Computed values

Q: What does r2SCAN give for the barium ruthenium tin oxide Ba2RuSnO6 (Fm-3m)?
A: The magnetization M is 0.2 μB per atom.

Task: estimate the PBE result for the (100) surface plane of EuAl4 intermetallic (I4/mmm) (4.3 Å film).
Answer: magnetization M 1.5 μB per atom

Task: estimate the PBEsol result for the (110) surface plane of molybdenum nickel silicide MoNiSi (F-43m) (9.8 Å film).
Answer: magnetization M 0.3 μB per atom

Q: What does PBE give for the (111) surface of L12 Fe3Ni (Pm-3m) (8.0 Å film)?
A: The magnetization M is 2.0 μB per atom.